{"formula": "layered hexagonal phase of GaN with a boron cation fraction of 8.33%, constrained to stay flat", "case": "epitaxially strained to the (0001) plane of the wurtzite phase at +2% biaxial strain, single Ga₄₄B₄N₄₈ SQS", "xc": "r²SCAN+rVV10", "unit-cell volume per cation site [Å3]": 21.97, "axial ratio": 1.567, "average in-plane stress (positive = tensile, negative = compressive) [GPa]": -3.2}
{"formula": "reaction PO* → O* + P* on NbSi2(10-12)", "xc": "non-spin-polarized r²SCAN+rVV10//rev-vdW-DF2 in VASP", "remark": "the same calculation in rev-vdW-DF2 missed its lab check; these minima needn't be the lowest", "forward barrier height from the neighboring reactant-side minimum to the saddle point [eV]": 0.199, "reverse reaction barrier, E_b,rev, from the minimum reached by downhill relaxation from the TS to the product side [eV]": 1.372}
{"formula": "a-SiCN:H (39 at.% H, Si₃₆N₂₂C₂₈H₅₄)", "case": "reaction Si-N + H2O → Si-OH + H-N of one molecule with one Si-N bond, min. found across such bonds", "xc": "r²SCAN on r²SCAN+rVV10 geometries", "remark": "barely checked against measurements; the glass is a bond-switching model; probably about 0.2 eV too low, to judge by coupled cluster on molecules", "energy of the activated complex relative to the free gas and the bare glass [eV]": 0.53}
{"formula": "H-passivated Si(001)-2×1, except at the reaction site, with a single subsurface P atom just below that site", "case": "reaction Cl* + H* → HCl(g) (recombinative desorption) at the two atoms of one dimer (Si-Cl and Si-H), 2.36 nm² slab cell", "xc": "HSE06-D3(BJ)//r²SCAN+rVV10", "remark": "r2SCAN+rVV10 missed its lab check on barriers", "ΔE‡_rev (adsorbed products) [eV]": 0.26}
{"formula": "HfPtAl", "sg": "P-62m", "case": "r2SCAN structure", "xc": "PBEsol", "ballistic conductance per unit area across the (0001) plane [×10¹⁵ S/m²]": 0.673, "ballistic conductance per unit area across the (101̄0) plane [×10¹⁵ S/m²]": 0.334, "ballistic conductance per unit area across the (112̄0) plane [×10¹⁵ S/m²]": 0.331, "ballistic conductance per unit area across the (101̄1) plane [×10¹⁵ S/m²]": 0.607}
{"formula": "amorphous indium-gallium oxide (1:2 In:Ga)", "case": "O atom (neighbours Ga at 1.86 Å (which has 4 O), Ga at 1.96 Å (5 O), Ga at 2.17 Å (5 O), In at 2.28 Å (7 O)), undefected host, quenched structure no. 1", "xc": "r2SCAN", "remark": "not checked against measurements; a learned potential made the glass", "initial-state contribution to the O 1s binding energy shift from the average over O atoms in the defect-free film [eV]": 0.09}
{"formula": "neutral Mg atom interacting with a neutral V atom in vacuum", "case": "lowest state found, impact parameter b = 0, vs. E_cm", "xc": "scalar-relativistic LDA", "remark": "not checked against measurements", "r_min at 1000 eV [Å]": 0.4197, "r_min at 3000 eV [Å]": 0.2677}
{"formula": "InGaZnO₄ (amorphous, low density, 4.75 g/cm³)", "case": "O atom (bonded to 2 In and 1 Zn; 2.96 Å from the defect) at an O vacancy (charge +2; the missing O was bonded to 2 In and 1 Ga; nearest metals Ga at 2.0 Å, In at 2.4 Å, Zn at 2.8 Å, Ga at 2.8 Å and In at 2.8 Å)", "xc": "r2SCAN", "remark": "not checked against measurements; a learned potential made the glass; includes a lasting rearrangement of the glass; without the cell's charged background, about 0.2 eV higher per unit of positive charge; with the core hole its sign may differ", "initial-state contribution to the O 1s binding energy shift from the average over O atoms in the defect-free film [eV]": 0.13, "O 1s BE shift (initial state only, same atom, defective minus pristine) [eV]": 0.70}
{"formula": "diamond (carbon)", "case": "Tiᵢ migration, path: the lowest for long-range travel, charge 0", "xc": "PBEsol", "remark": "the same calculation in r2SCAN missed its lab check", "lowest eigenvalue of the saddle-point elastic dipole tensor relative to the orientation-averaged ground state (positive for lattice expansion) [eV]": -49.7, "middle principal value of the elastic dipole difference between the transition state and the orientational average of the ground state, positive for expansion [eV]": 25.0, "ΔP_max, largest principal elastic dipole of the transition state after subtracting the orientation-averaged ground-state dipole (positive for dilatation of the crystal) [eV]": 25.0}
{"formula": "adsorbed BH₂N(C(CH₃)(NCH₃))(CH₃) on the (111) surface of iridium", "xc": "detailed balance with unit sticking on optB88-vdW//rev-vdW-DF2", "remark": "the same calculation in rev-vdW-DF2 missed its lab check on binding energies; a bond is so stretched that an adsorbate may be little more than its pieces; some starts fell apart, so it may be short-lived", "desorption rate constant at 200 °C, log10(k/s⁻¹)": -8.1, "desorption rate constant at 300 °C, log10(k/s⁻¹)": -3.1, "desorption rate constant at 400 °C, log10(k/s⁻¹)": 0.4}
{"formula": "aluminum nitride", "sg": "P6₃mc", "case": "ordered alloy with B substituting for 1 of 4 Al atoms, wurtzite phase, neutral Al₃BN₄ cell with P3m1 symmetry, B ordered in complete (0001) layers", "xc": "PBEsol", "mean a-axis lattice parameter in terms of the host cell [Å]": 2.994, "average lattice parameter c referred to the host unit cell [Å]": 4.835}
{"formula": "wurtzite beryllium oxide", "case": "C at an interstitial site, most stable configuration on the diffusion path", "xc": "r2SCAN", "remark": "a rival form or path lies close; not checked against measurements", "algebraically smallest eigenvalue of P_ij, the elastic dipole tensor, in the -2 charge state with E_F at the valence-band edge (positive if the crystal expands) [eV]": 17.0, "P_2 (principal elastic dipole components ordered P_1 ≤ P_2 ≤ P_3, positive = expansive), q = -2, E_F = E_VBM [eV]": 27.5, "largest principal value of the elastic dipole tensor in charge state -2 with the Fermi level at the VBM (positive for lattice expansion) [eV]": 39.4}
{"formula": "OH-terminated amorphous Ta₂O₅ (4.7 OH nm⁻²)", "case": "reaction O-H* + Ru(tmm)(CO)3 → O-Ru(CO)3(tmm·H)* (Ru(tmm)(CO)3 = tricarbonyl(trimethylenemethane)ruthenium) at a full inhibitor layer of butanethiol (bound by BuSH + OH* → C4H9S* + H2O; 3.1 per nm²), in-plane cell area 1.27 nm², pressure of the gas 10 Pa", "xc": "transition-state theory on HSE06-D3(BJ)//r²SCAN+rVV10", "remark": "not checked against measurements; one patch of a glass that a learned potential made; the slab has a lower form; with estimated vibrations", "Arrhenius activation energy of the surface reaction starting from the adsorbed state at 250 °C [eV]": 1.59, "log10 of the surface reaction rate constant relative to the adsorbed state, k in s⁻¹, T = 250 °C": -2.6, "log10 of the reverse rate constant in s⁻¹ at 250 °C": -0.6, "log10 of the one-way (forward) rate per site in s⁻¹ at 250 °C, with no reverse reaction": -10.6}
{"formula": "the gas-phase silylation Rh(C2H4)2(acac) + Si2H6 → Rh(C2H4)2(SiH3) + SiH3OC(CH3)(CHC(CH3)(O))", "case": "acac: acetylacetonate", "xc": "transition-state theory with Eckart tunneling on PBE0-D3(BJ)//ωB97X-D3(BJ)", "remark": "not checked against measurements; a far lower saddle may exist; the pair may be trapped as a complex", "log10 of the high-pressure-limit rate constant (cm³ molecule⁻¹ s⁻¹) at 100 °C": -22.6, "log10 of the high-pressure-limit rate constant (cm³ molecule⁻¹ s⁻¹) at 200 °C": -21.0, "log10 of the high-pressure-limit rate constant (cm³ molecule⁻¹ s⁻¹) at 300 °C": -19.9, "log10 of the high-pressure-limit rate constant (cm³ molecule⁻¹ s⁻¹) at 400 °C": -19.1}
{"formula": "TiF₄/purge/SiCl₄/purge/H₂/purge thermal ALD cycle for TiSi₂ on C54-TiSi₂(111) (Si-terminated)", "case": "doses: 10 Pa for 2 s then 100 Pa for 10 s then 100 Pa for 10 s, with 5 s purges", "xc": "a mean-field microkinetic model on r²SCAN+rVV10//rev-vdW-DF2 (worse than guessing on published processes)", "remark": "this model missed its lab check; some by-products' volatility is assumed; saturation is unsure, as dense layers rebuild the surface; no growth of TiSi2; that may be false, as this functional puts deposition too far uphill; the outcome rests on a by-product's vapour pressure, which is very unsure", "net areal density of Si atoms added per cycle at 400 °C [atoms/nm²]": -0.069, "net areal density of Ti atoms added per cycle at 400 °C [atoms/nm²]": -0.035}
{"formula": "P42/mnm phase of SnO₂ containing 1.7×10²¹ niobium atoms per cm³ in place of 6.25% of its tin atoms", "case": "periodic neutral impurities, r2SCAN lattice of the undoped host, spin-orbit coupling neglected", "xc": "HSE06 on r²SCAN geometries", "remark": "not checked against measurements", "calculated energy gap of the pure host crystal [eV]": 2.827}
{"formula": "an isolated pair of neutral In and Xe atoms", "case": "lowest electronic state found, classical scattering by the repulsive part of the potential, by centre-of-mass energy", "xc": "scalar-relativistic CCSD(T)", "remark": "not checked against measurements; less sure, as one determinant describes the pair poorly", "momentum-transport cross section for collisions at 1000 eV [Å²]": 2.12, "momentum-transport cross section for collisions at 3000 eV [Å²]": 1.13}
{"formula": "Langmuir–Hinshelwood step cyclo[C(C(CH)(CH₃))CCHC(CH₃)(O)CHCH](a) + O(a) → cyclo[C(C(C)(CH₃))CCHC(CH₃)(O)CHCH](a) + OH(a) over Ru(101̄1)", "xc": "RPBE//rev-vdW-DF2", "E_a relative to separately adsorbed reactants [eV]": 1.83}
{"formula": "gas-phase reaction V(NHMe)4 → V(NHMe)3 + NHMe", "xc": "a collision-limit estimate on PBE0-D3(BJ)", "remark": "not checked against measurements", "upper-bound log10 k(p→∞) at 200 °C, with k in s⁻¹": -12.4, "upper-bound log10 k(p→∞) at 300 °C, with k in s⁻¹": -6.8, "upper-bound log10 k(p→∞) at 400 °C, with k in s⁻¹": -2.8}
{"formula": "zinc-blende ZnS(110), with one H2S for each top Zn, a third of them split into SH and H", "case": "etch step *Zn + *SH + HBr(g) → *Zn-Br + H2S(g) (HBr turning SH into H2S), lateral cell area of 1.22 nm²", "xc": "HSE06-D3(BJ)//r²SCAN+rVV10", "remark": "not checked against measurements; includes a rearrangement after desorption; the product is barely a minimum; the reference surface relaxed to a lower form", "desorption energy of the volatile product [eV]": -0.43}
{"formula": "aqueous conversion of [Cu(C7H3NO4)(H2O)2] (square pyramidal, doublet, ligand bound by 2 carboxyl O and 1 ring N) to [Cu(C7H3NO4)(H2O)] (square planar, doublet, ligand bound by 2 carboxyl O and 1 ring N)", "case": "balanced by liquid water; ligand, in any protonation state: dipicolinate", "xc": "r²SCAN-D4/SMD//B3LYP-D4 with no outer waters", "remark": "not checked against measurements", "standard Gibbs energy change (ΔG°, 25 °C) [kJ mol⁻¹]": 7.7}
{"formula": "zincblende Si₀.₅Ge₀.₅", "case": "Si vacancy defect paired with C incorporated on the Si sublattice, an ordered alloy, charge -1, spin 1/2, about Cs symmetry, nucleus: Si with 4 Ge at 2.39 to 2.50 Å, 4.29 Å from the atom with the most spin, mean of 2 alike", "xc": "PBEsol on HSE06 geometries", "remark": "the ground state is unsure; may be spin-contaminated; rough, as it's sensitive to the k-mesh; the isotropic part lacks core polarization", "²⁹Si a_iso [MHz]": -3.38, "anisotropic HF interaction constant b for ²⁹Si (defined by A∥ = a + 2b) [MHz]": -1.31}
{"formula": "bixbyite indium oxide", "case": "Si incorporated on the In sublattice, In position of site symmetry S₆, defect charge +1, defect density 1E20/cm³, electron-phonon scattering not included", "xc": "HSE06 (partly with r²SCAN force constants) + T-matrix and Boltzmann transport", "remark": "the same calculation in r2SCAN missed its lab check on dopants that give free carriers; the defect's scattering is probably a little low", "LTC at 300 K with the defect modelled solely by changes in interatomic force constants [W m-1 K-1]": 12.1}
{"formula": "monoclinic ZrO₂(1̄11), hydroxylated (4.5 bridging OH per nm²)", "case": "reaction O-H* + Hf(MeCp)2Me2 → O-Hf(MeCp)Me2* + MeCpH (Hf(MeCp)2Me2 = dimethylbis(methylcyclopentadienyl)hafnium), in-plane cell area 1.33 nm², pressure of the gas 10 Pa", "xc": "transition-state theory on optB88-vdW//r²SCAN+rVV10", "remark": "r2SCAN+rVV10 missed its lab check on sticking probabilities; a lower path may exist; with estimated vibrations", "log10 of the net rate per site in s⁻¹ at 150 °C, ignoring competing reactions": -1.5, "log10 of the net rate per site in s⁻¹ at 250 °C, ignoring competing reactions": -1.6, "log10 of the net rate per site in s⁻¹ at 350 °C, ignoring competing reactions": -1.7, "log10 of the net rate per site in s⁻¹ at 450 °C, ignoring competing reactions": -1.8}
{"formula": "subsurface F interstitial in Cu(111)", "case": "F adlayer at 9.9 at./nm² (5 at./cell), most weakly held atom buried at its energetically preferred site 2.15–4.3 Å down, rest of the layer still on the surface", "xc": "BEEF-vdW on rescaled rev-vdW-DF2 geometries", "remark": "the same calculation in rev-vdW-DF2 missed its lab check on pure metals; a host atom moved far off its site; metastable, as a structure with a displaced host atom lies lower", "E_rel with respect to F_ads [eV]": 1.88}
{"formula": "C15 HfMo₂", "case": "crystal structure from r2SCAN", "xc": "LAK", "product of bulk resistivity and electron mean free path, ρ₀λ, for constant mean free path [×10⁻¹⁶ Ω m²]": 12.4}
{"formula": "fcc Rh(111) – a-TiN – fcc Rh(111) junction, a-TiN melt-quenched and about 15 Å thick", "case": "lowest-E of 3 small samples, bottom → top, close-packed rows ∥, leads aligned", "xc": "PBEsol + Landauer transport", "remark": "the same calculation in r2SCAN missed its lab check on sharp joins of pure metals; a learned potential made the glass; the film is partly ordered", "area-normalized resistance [fΩ m²]": 6.01, "mean electron reflectivity [%]": 93.0, "Landauer conductance per unit area [×10¹⁵ S/m²]": 0.1546}
{"formula": "H₃PO₄-assisted hydrolysis of the Si–N bond in the silicon nitride cluster model Si(NHSiH₃)(NH₂)₂-NH₂ in aqueous solution", "case": "3 extra explicit H2O, [etchant] = 1 M, associative alternative to the lowest pathway found", "xc": "PBE0-D3(BJ)/SMD//B3LYP-D4", "remark": "this method missed its lab check; ωB97M-V's Si-N barriers are far below those from measured etch rates", "Gibbs free energy of activation ΔG‡ at 25 °C for the greatest climb from the reactants or any previously reached minimum [kJ mol⁻¹]": 33.1}
{"formula": "atomic chlorine adsorbed as a layer on Al-terminated Al₃Ti(110)", "case": "simulation cell of 1.4 nm² in the surface plane", "xc": "r²SCAN+rVV10//rev-vdW-DF2", "remark": "not checked against measurements; the surface itself rearranges; may be far too high, as forms that rebuild the surface were set aside", "average formation energy per adsorbate with respect to Cl₂ gas, 10.0 adsorbates/nm² [eV]": -2.31, "average formation energy per adsorbate with respect to Cl₂ gas, 11.4 adsorbates/nm² [eV]": -2.16, "average formation energy per adsorbate with respect to Cl₂ gas, 12.9 adsorbates/nm² [eV]": -2.06}
{"formula": "TiN (100), bare", "case": "reaction RuO4 → RuO4* (between the inhibitors) at a full inhibitor layer of acetylacetone (enol) (bound by Hacac → C5H7O2* + ½ H2; 3.4 per nm²), lateral cell area: 1.78 nm²", "xc": "r²SCAN+rVV10", "remark": "not checked against measurements; its electronic state is in doubt; the adsorbed precursor is ionized, so this holds only at about one per cell; the top may be a constrained point on the way into the layer", "activation energy E_a referenced to the adsorbed state [eV]": 0.77}
{"formula": "pseudomorphic W on clean TiN(100)", "xc": "r²SCAN+rVV10", "in-plane biaxial strain relative to the film's own bulk bcc (100) (positive = tensile) [%]": -5.5}
{"formula": "wurtzite CoO(0001) with 5.7 bridging OH per nm² (a model of cobalt's native oxide)", "case": "tetrakis(dimethylamido)hafnium adsorbed on a full inhibitor layer of aniline (bound by aniline + OH* → C6H6N* + H2O; 3.6 per nm²), less one molecule per cell,, 1.40 nm² cell, gas at 10 Pa", "xc": "transition-state theory on r²SCAN+rVV10", "remark": "not checked against measurements; with estimated vibrations", "log10 of the equilibrium site occupancy (fraction of sites) by the intact molecule at 250 °C, neglecting reactions": -6.3}